DFT results

MeSO3H adsorbed on amorphous Si3N4 with 4.3 NH2 and 4.3 NH per nm², intact molecule, surface coverage 0.86 nm^-2; RPBE-D3//r²SCAN+rVV10 (remark: not checked against measurements; one small patch, and a learned potential made the glass; the surface is metastable, as it has a lower form; at best metastable, as a reacted form is lower in r2SCAN+rVV10); adsorption energy, negative when adsorption is favourable: -0.65 eV
MeNH2 adsorbed on Si(100)-(2×1), with one Cl on each dimer atom, coverage 0.85 per nm², intact; RPA+rSE@PBEsol//r²SCAN+rVV10 (remark: not checked against measurements); adsorption energy, negative when adsorption is favourable: -0.45 eV
iPrOH adsorbed on Si0.5Ge0.5(100)-(2×1), with one Cl on each dimer atom, intact molecule, surface coverage 0.82 nm^-2; RPBE-D3//r²SCAN+rVV10 (remark: not checked against measurements; one random arrangement of the alloy); adsorption energy, negative when adsorption is favourable: -0.18 eV
MoOCl4 adsorbed on Si-precovered Mo(110) with 10.7 Si atoms per nm², in-plane cell area 1.12 nm²; r²SCAN+rVV10//rev-vdW-DF2 (remark: the same calculation in rev-vdW-DF2 missed its lab check on clean surfaces; the surface itself rearranges; an adsorbed state may be short-lived; it may split as it lands; a ligand has nearly left the adsorbed molecule); surface binding energy of the adsorbate, Eb (negative if bound): -3.26 eV; ΔE_ads relative to the clean surface (positive = weaker adsorption): 3.54 eV
SiMe3(NMe2) adsorbed on bare Cu2O(111), intact molecule, surface coverage 0.81 nm^-2; RPBE-D3//r²SCAN+rVV10 (remark: not checked against measurements; the surface is metastable, as it has a lower form); adsorption energy, negative when adsorption is favourable: -1.94 eV
RuO4 adsorbed on bare InP(110), coverage 0.68 per nm², intact; r²SCAN+rVV10 (remark: this method missed its lab check; partly dissociated, with a bond stretched by over 18%; at best metastable, as a reacted form is lower in r2SCAN+rVV10); adsorption energy, negative when adsorption is favourable: -2.71 eV
Sn(NMe2)4 adsorbed on chlorinated monoclinic HfO2(-111), with 2.3 terminal Cl and 6.9 bridging Cl per nm², coverage 0.76 per nm², intact; RPBE-D3//r²SCAN+rVV10 (remark: not checked against measurements); adsorption energy, negative when adsorption is favourable: -0.68 eV
NH2 on unpassivated CoSi2(111), Si-Co-Si trilayer-terminated, intact molecule, surface coverage 0.91 nm^-2; RPBE (remark: not checked against measurements); adsorption energy, negative when adsorption is favourable: -3.05 eV
Hf(NEtMe)4 adsorbed on α-cristobalite SiO2(101) with 4.9 single silanols per nm², intact molecule, surface coverage 0.61 nm^-2; r²SCAN+rVV10 (remark: this method missed its lab check; at best metastable, as a reacted form is lower in r2SCAN+rVV10); adsorption energy, negative when adsorption is favourable: -1.11 eV
ZrCl4 on unpassivated, bare Pd(111), intact molecule, surface coverage 0.95 nm^-2; vdW-DF2 (remark: the same calculation in r2SCAN+rVV10 missed its lab check); adsorption energy, negative when adsorption is favourable: -0.96 eV
RuO4(ads) on CO-precovered Ru(0001) with a CO areal density of 7.9 × 10^14 cm⁻², in-plane cell area 1.02 nm²; rev-vdW-DF2 (remark: this method missed its lab check on clean surfaces; a bond is so stretched that an adsorbate may be little more than its pieces; an adsorbed state may be short-lived; it may split as it lands; a ligand has nearly left the adsorbed molecule); surface binding energy of the adsorbate, Eb (negative if bound): -3.59 eV; ΔE_ads relative to the clean surface (positive = weaker adsorption): 1.11 eV
cyclic adsorbate cyclo[CH2CH2CH2CH2CH2] on a Rh(211) slab; optB88-vdW//rev-vdW-DF2 (remark: the same calculation in rev-vdW-DF2 missed its lab check); surface binding energy of the adsorbate, Eb (negative if bound): -0.78 eV; formation energy relative to CH4(g) and H2(g): 2.70 eV
SiH(NMe2)3 adsorbed on bare Ti(0001), intact molecule, surface coverage 0.84 nm^-2; r²SCAN+rVV10 (remark: this method missed its lab check; the slab's magnetism is unchecked; the slab's magnetism is probably much exaggerated; at best metastable, as a reacted form is lower in r2SCAN+rVV10); adsorption energy, negative when adsorption is favourable: -1.12 eV
CH3 adsorbed on Al/Sc-terminated Al3Sc(111) precovered with 16.4 Al per nm², 1.16 nm² cell; rev-vdW-DF2 (remark: this method missed its lab check on clean surfaces; the surface itself rearranges); surface binding energy of the adsorbate, Eb (negative if bound): -2.64 eV; ΔE_ads relative to the clean surface (positive = weaker adsorption): -0.47 eV
Ir(acac)(CO)2 adsorbed on Ir(111) precovered with 3.7 NH per nm², 1.61 nm² cell, acac: acetylacetonate; rev-vdW-DF2 (remark: this method missed its lab check on clean surfaces; the layer rearranges into a higher form than its reference, and a lower one may exist; the search may have missed a lower arrangement of the layer); surface binding energy of the adsorbate, Eb (negative if bound): -2.51 eV; ΔE_ads relative to the clean surface (positive = weaker adsorption): 0.47 eV
(dimethylamino)trimethylsilane adsorbed on clean Cu(111), intact molecule, surface coverage 1.14 nm^-2; r²SCAN+rVV10 (remark: this method missed its lab check); adsorption energy, negative when adsorption is favourable: -0.93 eV
C2H6 adsorbed on fluorinated β-Ga2O3(010) with 2.9 terminal and 8.7 bridging F per nm², intact molecule, surface coverage 0.73 nm^-2; HSE06-D3//r²SCAN+rVV10 (remark: not checked against measurements; the surface is metastable, as it has a lower form); adsorption energy, negative when adsorption is favourable: -0.34 eV
EtSH adsorbed on a free monolayer of MoS2, with one top S in 16 missing, intact molecule, surface coverage 0.72 nm^-2; ωB97M-V//r²SCAN+rVV10 (remark: not checked against measurements); adsorption energy, negative when adsorption is favourable: -0.70 eV
RuCp2 adsorbed on a free sheet of graphene, intact molecule, surface coverage 0.77 nm^-2; rev-vdW-DF2//r²SCAN+rVV10 (remark: not checked against measurements); adsorption energy, negative when adsorption is favourable: -0.45 eV
SiCl4 adsorbed on the hydroxylated α-Al2O3 (0001) surface (15.3 bridging OH nm⁻²), intact molecule, surface coverage 0.73 nm^-2; ωB97M-V//r²SCAN+rVV10 (remark: not checked against measurements); adsorption energy, negative when adsorption is favourable: -0.49 eV
HI adsorbed on an aluminum-terminated γ-TiAl(110) slab; rev-vdW-DF2 (remark: this method missed its lab check); surface binding energy of the adsorbate, Eb (negative if bound): -0.29 eV
SiH3I on Si/Ti-terminated Ti5Si3(0001); rev-vdW-DF2 (remark: this method missed its lab check; the program warned about an electronic state; an adsorbate has partly split); surface binding energy of the adsorbate, Eb (negative if bound): -2.88 eV; ΔE_form with SiH4, HI and H2 gases as the energy reference: -3.53 eV
SiFI3 surface species on an MoSi2(112) slab (tetragonal, Si-terminated); r²SCAN+rVV10//rev-vdW-DF2 (remark: the same calculation in rev-vdW-DF2 missed its lab check; an adsorbate has partly split); surface binding energy of the adsorbate, Eb (negative if bound): -1.74 eV; formation energy referenced to gas-phase HF, SiH4, HI and H2: -5.07 eV
AlCl3 adsorbed on fluorinated MgO(111), with 13.1 bridging F per nm², intact molecule, surface coverage 1.09 nm^-2; ωB97M-V//r²SCAN+rVV10 (remark: not checked against measurements; counts from the monomer, though the vapour can be largely dimers); adsorption energy, negative when adsorption is favourable: -0.62 eV